With transition-state theory on rev-vdW-DF2//r2SCAN+rVV10, we obtain for the reaction O-[C4H12NSi]* + Ru(EtCp)2 → O-Ru(EtCp)* + [C4H12NSi]EtCp* (Ru(EtCp)2 = bis(ethylcyclopentadienyl)ruthenium) at a full inhibitor layer of bis(dimethylamino)dimethylsilane (bound by SiMe2(NMe2)2 + H* → SiC4H12N* + C2H7N; 2.0 per nm²), less one molecule per cell, on amorphous TiO2 with 4.1 OH per nm² (1.46 nm² cell, gas at 10 Pa) (remark: not checked against measurements; an unconfirmed saddle; one patch of a glass that a learned potential made; the product can fall back, so it assumes a further step that takes 1 s; with estimated vibrations) a log10 of the net rate per site in s⁻¹ at 150 °C, for this reaction in the absence of competing ones of -38.5, a log10 of the net rate per site in s⁻¹ at 250 °C, for this reaction in the absence of competing ones of -34.0 and a log10 of the net rate per site in s⁻¹ at 350 °C, for this reaction in the absence of competing ones of -30.9. Calculations on the gas-phase reaction TaCl4(OAc) → TaCl4 + OAc with a collision-limit estimate on PBE0-D3(BJ) (remark: not checked against measurements) yield an upper limit of log10 k∞ (k∞ in s⁻¹) at 200 °C of -23.4, an upper limit of log10 k∞ (k∞ in s⁻¹) at 300 °C of -15.8 and an upper limit of log10 k∞ (k∞ in s⁻¹) at 400 °C of -10.6. With r2SCAN on r2SCAN+rVV10 geometries, we obtain for a surface Ta atom (bonded to 5 N, and to N of the adsorbate; 0.5 Å below the adsorbate-free surface's top heavy atom) beside reacted SiMe3(NHSiMe3) (split into C3H10NSi (on Ta) and C3H9Si (on Ta)) on clean c-TaN(100) with a distorted structure (surface coverage 0.65 nm⁻²) (remark: the thin slab distorts; the surface is metastable, as it has a lower form; other products may be lower) a ground-state partial charge on Ta from Bader analysis of 2.13 e and an atoms-in-molecules (AIM) charge on Ta with the core vacancy present and its charge counted of 1.62 e. Calculations on interstitial O in amorphous In-Ga-Zn oxide (In:Ga:Zn = 2:1:2) (at a site where it rests at charge 0 as a peroxide ion, with O bonded to Zn at 1.94 Å, Zn at 1.95 Å, and O bonded to Ga at 1.90 Å, Zn at 2.10 Å) with hybrid DFT (HSE06) (remark: a learned potential made the glass; not checked against measurements, and a related check on crystals missed; one site in one model) yield a trap level Et − Ev (0/−2) of 1.61 eV. With DFT (r2SCAN), we obtain for a Ga atom (with a share of the trapped electrons; neighbours O at 1.82, 1.86 and 1.90 Å; nearest metal In at 2.60 Å; 4.5 Å from the defect) at interstitial H (charge -1; as a hydroxyl; nearest metals Ga at 2.5 Å, In at 2.6 Å, In at 2.8 Å, In at 2.9 Å and In at 3.0 Å) in amorphous In-Ga-O with In:Ga = 1:1 (remark: such values missed their lab check; a learned potential made the glass; metals trap two of the electrons, and in HSE06 such forms are almost never as stable as charge +1; includes a lasting rearrangement of the glass) a C_Q (e²qQ/h) of ⁷¹Ga of 11.9 MHz and a η (EFG) of 0.42. Calculations on diffusion of the Ni self-interstitial along the Σ11 (113)[1-10] symmetric tilt grain boundary in fluorite NiSi2 with DFT-PBEsol (remark: not checked against measurements; the defect's lowest form includes an antisite, and might come apart) yield a migration energy along [1-10] of 0.60 eV. With DFT (r2SCAN), we obtain for an H atom (of a hydroxyl; nearest O at 1.004 and 1.62 Å; its O has Ga at 1.92 Å (which has 5 O), In at 2.29 Å (6 O), In at 2.43 Å (5 O)) at interstitial H (charge -1; as a hydroxyl; nearest metals Ga at 2.4 Å, Zn at 2.6 Å, Zn at 2.6 Å, In at 2.8 Å and Ga at 2.9 Å) in a-InGaZnO (In:Ga:Zn = 2:2:1) (remark: such values missed their lab check, which had only other elements; a learned potential made the glass; it may ionize in a larger cell; metals trap two of the electrons, and in HSE06 such forms are almost never as stable as charge +1) a ²H C_Q of 0.188 MHz and a η (EFG) of 0.03. With HSE06 on r2SCAN geometries, we obtain for an O atom (neighbours Ga at 1.88 Å (which has 3 O), Zn at 2.00 Å (4 O), Zn at 2.07 Å (4 O), In at 2.29 Å (6 O); 2.72 Å from the defect) at an O vacancy (charge +1; the missing O was bonded to 1 In, 1 Ga and 2 Zn; nearest metals Ga at 1.9 Å, Zn at 2.3 Å, In at 2.4 Å, Zn at 2.4 Å and In at 3.6 Å) in amorphous InGaZnO4 (remark: not checked against measurements; a learned potential made the glass; it may ionize in a larger cell; this form is never the stable one in HSE06) a ¹⁷O isotropic hyperfine coupling constant of -98.0 MHz, a smallest-magnitude principal value of the ¹⁷O hyperfine tensor of -86.0 MHz, an oxygen-17 principal hyperfine parameter A of intermediate magnitude of -87.0 MHz and a principal value of A(¹⁷O) with the largest magnitude of -122 MHz. Calculations on the reaction SiH2I2(g) → SiH2I* + I* (dissociative adsorption; the two halves go to neighbouring atoms of two dimers in one row) at whichever two nearby dimer atoms give the lowest path (bare Si and bare Si) on clean Si(001)-(2×1) surface (cell cross-section 2.36 nm² parallel to the surface) with r2SCAN+rVV10 (remark: this method missed its lab check on barriers; a lower path may exist; a state with two lone dangling bonds may have a lower, spin-polarized form) yield a surface reaction barrier from the adsorbed reactant, E_act of 0.19 eV, a relative energy of the transition state (zero = separated reactants) of -0.60 eV, an Ea,rev of 2.33 eV and an overall reaction barrier, maximum energy rise from any state to a subsequent state of 0.19 eV. Calculations on a Zn atom (bonded to 4 O; 2.50 Å from the defect) at interstitial H (charge +1; as a hydroxyl; nearest metals Zn at 2.4 Å, In at 2.5 Å, Zn at 2.5 Å, In at 2.6 Å and In at 2.6 Å) in amorphous In-Ga-Zn oxide (In:Ga:Zn = 4:2:3) with HSE06 on r2SCAN geometries (remark: such values missed their lab check; a learned potential made the glass) yield a nuclear quadrupole coupling constant C_Q of ⁶⁷Zn of 16.8 MHz. Calculations on interstitial As in MgAl2O4 spinel (Fd-3m) (with the pure elements as reservoirs) with hybrid DFT (HSE06) (remark: a lower state may be missing; not checked against measurements) yield an energy of formation for net charge -1 with the electron chemical potential at the VBM of 14.31 eV. Calculations on Nb-doped 2H-MoSe2 (P63/mmc) with 2% of Mo sites substituted (3.2×10²⁰ cm⁻³) (layered crystal in bulk form, neutral dopant superlattice, r2SCAN+rVV10 cell parameters of the undoped host, SOC excluded) with LAK on r2SCAN+rVV10 geometries (remark: not checked against measurements) yield a doping-induced valence band edge shift (aligned at the host cores) of 0.041 eV, a retained spectral weight at the valence band maximum (VBM) of 97 %, a niobium character of the valence band edge of 2.1 %, a CBM energy of the doped crystal relative to the pristine CBM, after alignment at the host cores of 0.017 eV, a spectral weight PKm(k) of the conduction band edge state of 99 % and a fraction of the conduction band edge state on niobium of 0.3 %. With r2SCAN with HSE06 band edges, we obtain for yttrium replacing silicon (Y_{Si}) in 4H-silicon carbide (site 2a, first shell 4 × C at 1.88 Å on average, in the dopant's best-case growth limit, with Y at -1.23 eV and Si at -0.58 eV versus their elemental reference phases) (remark: not converged with the cell's size; not checked against measurements) an energy of formation for net charge +1 with the electron chemical potential at the VBM of 4.28 eV, an energy of formation for net charge 0 with the electron chemical potential at the VBM of 4.73 eV, an energy of formation for net charge -1 with the electron chemical potential at the VBM of 5.71 eV and a formation energy ΔEf with the Fermi level at the center of the bandgap of 4.15 eV. Calculations on the initial uptake of tetrakis(ethylmethylamido)hafnium after the inhibitor trimethoxy(propyl)silane (100 Pa; a full layer wherever it stays) on bare W(110) versus amorphous Si3N4 with 4.3 NH2 and 4.3 NH per nm² (precursor at 10 Pa) with transition-state theory on r2SCAN+rVV10 (no better than guessing on published processes) (remark: this method missed its lab check on sticking probabilities; first steps on ideal surfaces, not a film's selectivity; one patch of a glass that a learned potential made; the slab has a lower form; this approach missed its lab check on selectivity) yield a log10(R_W(110)/R_Si3N4) for uptake at 150 °C of -16.9. With hybrid DFT (HSE06), we obtain for the carbon–carbon complex (C_{Si}–C_{Si}) in beta-silicon nitride (charge -1, spin 1/2, about C1 symmetry, nucleus: N with 1 C at 1.45 Å and 2 Si at 1.75 to 1.77 Å, 1.45 Å from the atom with the most spin) (remark: this charge is never the stable one) a ¹⁴N HFC principal value Aii (lowest in magnitude) of -0.65 MHz, a nitrogen-14 hyperfine interaction tensor eigenvalue with the middle absolute value of -0.88 MHz, a largest-magnitude principal value of the ¹⁴N hyperfine tensor of 11.8 MHz and a core polarisation term of the ¹⁴N isotropic HFCC of -3.07 MHz. Calculations on the reaction GeH2(g) + H* → GeH3* (insertion in a surface bond) at a surface Ge atom next to Si on Si(001) surface with a 2×1 surface unit cell and H termination (cell cross-section 2.36 nm² parallel to the surface) with RPBE//r2SCAN+rVV10 (remark: not checked against measurements) yield an adsorption energy before reaction (negative if bound) of -0.39 eV and an energy change on going from the separated reactants to the product of -1.78 eV.